First-principles data

Within r²SCAN on PBEsol geometries, a-Ta$_{45}$Al$_{30}$N$_{25}$ (formed by rapid cooling of the melt) (remark: a learned potential made the glass) is found to have an approximate relative weight of Ta states in the projected DOS at E$_{F}$ of 88 %, an approximate relative weight of Al states in the projected DOS at E$_{F}$ of 5 % and an approximate relative weight of N states in the projected DOS at E$_{F}$ of 6 %. Within r²SCAN on PBEsol geometries, randomly placed Cu atoms on Rh sites in Rh in Fm-3m (2.9 per 100 lattice sites) is found to have a rough proportion of the projected density of states (PDOS) at the Fermi energy due to rhodium of 98 % and a rough proportion of the projected density of states (PDOS) at the Fermi energy due to copper of 2 %. amorphous Ru72W18N10 (melt-quenched) was studied in r²SCAN on PBEsol geometries (remark: a learned potential made the glass), where its approximate relative weight of Ru states in the projected DOS at E$_{F}$ equals 87 %, its approximate relative weight of W states in the projected DOS at E$_{F}$ equals 12 % and its approximate relative weight of N states in the projected DOS at E$_{F}$ equals 1 %. Within r²SCAN on PBEsol geometries, a-Ta$_{60}$C$_{15}$N$_{25}$ (formed by rapid cooling of the melt) (remark: a learned potential made the glass) is found to have an approximate relative weight of Ta states in the projected DOS at E$_{F}$ of 92 %, an approximate relative weight of C states in the projected DOS at E$_{F}$ of 3 % and an approximate relative weight of N states in the projected DOS at E$_{F}$ of 5 %. a-Ta$_{72}$Al$_{18}$N$_{10}$ (formed by rapid cooling of the melt) was studied in r²SCAN on PBEsol geometries (remark: a learned potential made the glass), where its approximate relative weight of Ta states in the projected DOS at E$_{F}$ equals 97 %, its approximate relative weight of Al states in the projected DOS at E$_{F}$ equals 2 % and its approximate relative weight of N states in the projected DOS at E$_{F}$ equals 1 %. A random distribution of P on the Al sublattice of NiAl (nickel monoaluminide) in No. 221 (defect-to-lattice-site ratio 6.1:100, corresponding to 12% of the aluminum positions) was studied in r²SCAN on PBEsol geometries, where its rough proportion of the projected density of states (PDOS) at the Fermi energy due to nickel equals 89 %, its rough proportion of the projected density of states (PDOS) at the Fermi energy due to aluminum equals 8 % and its rough proportion of the projected density of states (PDOS) at the Fermi energy due to phosphorus equals 3 %. Randomly placed Co atoms on Cu sites in CuAl2 in I4/mcm (11.9 per 100 lattice sites, or 36% of the Cu sites) was studied in r²SCAN on PBEsol geometries, where its rough proportion of the projected density of states (PDOS) at the Fermi energy due to copper equals 22 %, its rough proportion of the projected density of states (PDOS) at the Fermi energy due to aluminum equals 30 % and its rough proportion of the projected density of states (PDOS) at the Fermi energy due to cobalt equals 48 %. A random distribution of W on the Zr sublattice of ZrN (zirconium nitride) in No. 225 (defect-to-lattice-site ratio 12.0:100, corresponding to 24% of the zirconium positions) was studied in r²SCAN on PBEsol geometries, where its rough proportion of the projected density of states (PDOS) at the Fermi energy due to zirconium equals 48 %, its rough proportion of the projected density of states (PDOS) at the Fermi energy due to nitrogen equals 16 % and its rough proportion of the projected density of states (PDOS) at the Fermi energy due to tungsten equals 37 %. Within r²SCAN on PBEsol geometries, a-Ti$_{36}$Al$_{54}$N$_{10}$ (formed by rapid cooling of the melt) (remark: a learned potential made the glass) is found to have an approximate relative weight of Ti states in the projected DOS at E$_{F}$ of 88 %, an approximate relative weight of Al states in the projected DOS at E$_{F}$ of 10 % and an approximate relative weight of N states in the projected DOS at E$_{F}$ of 2 %. Within r²SCAN on PBEsol geometries, randomly placed S atoms on Ir sites in Ir in Fm-3m (2.9 per 100 lattice sites) (remark: not fully relaxed) is found to have a rough proportion of the projected density of states (PDOS) at the Fermi energy due to iridium of 100 % and a rough proportion of the projected density of states (PDOS) at the Fermi energy due to sulfur of 0.0 %. Within r²SCAN on PBEsol geometries, randomly placed S atoms on W sites in W in Im-3m (6.0 per 100 lattice sites) (remark: not fully relaxed) is found to have a rough proportion of the projected density of states (PDOS) at the Fermi energy due to tungsten of 98 % and a rough proportion of the projected density of states (PDOS) at the Fermi energy due to sulfur of 2 %. Within r²SCAN on PBEsol geometries, a random distribution of Zn on the Ru sublattice of Ru (ruthenium) in No. 194 (6.2 for every 100 atomic sites of the perfect crystal) is found to have a rough proportion of the projected density of states (PDOS) at the Fermi energy due to ruthenium of 99 % and a rough proportion of the projected density of states (PDOS) at the Fermi energy due to zinc of 1 %. a-Ti$_{45}$Al$_{30}$O$_{25}$ (formed by rapid cooling of the melt) was studied in r²SCAN on PBEsol geometries (remark: a learned potential made the glass), where its approximate relative weight of Ti states in the projected DOS at E$_{F}$ equals 92 %, its approximate relative weight of Al states in the projected DOS at E$_{F}$ equals 4 % and its approximate relative weight of O states in the projected DOS at E$_{F}$ equals 4 %. Within DFT (PBEsol), anti-site disordering in OsSi (osmium monosilicide) in No. 221 (S = 0.75, where S = 1 is full order and S = 0 a random alloy, magnetic moments started ferromagnetic) (remark: run without spin, though such a defect may be magnetic; the lattice partly rebuilt itself on relaxing; relaxed without spin) is found to have a rough proportion of the projected density of states (PDOS) at the Fermi energy due to silicon of 13 % and a rough proportion of the projected density of states (PDOS) at the Fermi energy due to osmium of 87 %. a-Ti$_{30}$Si$_{45}$N$_{25}$ (formed by rapid cooling of the melt) was studied in r²SCAN on PBEsol geometries (remark: a learned potential made the glass), where its approximate relative weight of Ti states in the projected DOS at E$_{F}$ equals 79 %, its approximate relative weight of Si states in the projected DOS at E$_{F}$ equals 15 % and its approximate relative weight of N states in the projected DOS at E$_{F}$ equals 6 %. A random distribution of Ru on the W sublattice of WC (tungsten carbide) in No. 187 (defect-to-lattice-site ratio 11.8:100, corresponding to 24% of the tungsten positions) was studied in r²SCAN on PBEsol geometries, where its rough proportion of the projected density of states (PDOS) at the Fermi energy due to tungsten equals 54 %, its rough proportion of the projected density of states (PDOS) at the Fermi energy due to carbon equals 8 % and its rough proportion of the projected density of states (PDOS) at the Fermi energy due to ruthenium equals 38 %.